Simulation summary

r2SCAN+rVV10 predicts that AgBr₄Sb (#15) has a net magnetization of 0.00 Bohr magnetons per atom.

DFT-HSE06 predicts that Hf₃MgN (#63) has a computed Eg of 0.00 eV.